DFT results

DFT (r2SCAN) gives Mg substituting for Si in MnFe2Si [Fm-3m] (1 in 8) (remark: doubtful) a lattice constant a of 5.586 Å, a mean distance from the doped site to its 8 nearest neighbours of 2.532 Å and a change in volume per atom of 2.084 %.